Compound  Symmetry  Method  Largest atomic moment [μB]  Magnetisation [T]  Size of the spin polarisation at Fermi level [%]  Lead of parallel spins over the best other order [meV per magnetic atom]
gadolinium scandium oxide GdSc2O4  Cmcm  PBE  6.67  0.00  0.0  -5